We ran r²SCAN + T-matrix and Boltzmann transport on substitutional lithium in diamond-cubic germanium in Fd-3m, no. 227 (charge -1, 2 unpaired electrons, no free-carrier scattering, 1e20 defects/cm³) (remark: this method missed its lab check on dopants that give free carriers; leaves out scattering by the defect's spin or reorientation; rough, as its electronic state depends on the k-points; rough, as an atom is too loosely held to be harmonic) and found that its lattice thermal conductivity at 300 K with defect scattering from the mass difference only is 51.1 W/m-K and its κ_L (300 K, defect IFC perturbation only) is 22.6 W/m-K.